## O vacancy near the interface of SiO₂ on Si-strained Si₀.₅Ge₀.₅(001), 2.7 Å from interface 1 in a-SiO₂, coordinated by 2 Si
TASK results
remark: one site in one model; shallow levels aren't counted
stable charge across the gap of Si0.5Ge0.5: 0.00 e

## an O vacancy near the interface of HfO2/SiO2 on Si0.5Ge0.5(001) strained to Si, 2.2 Å into the amorphous SiO2 from interface 1, the upper (001) face of Si0.5Ge0.5 against SiO2, at a site bonded to 2 Si
HSE results
remark: one site in one model; shallow levels aren't counted
stable charge across the gap of Si0.5Ge0.5: 0.00 e